* LaPr4Ga (P-3m1): DFT-PBEsol bulk modulus B 35 GPa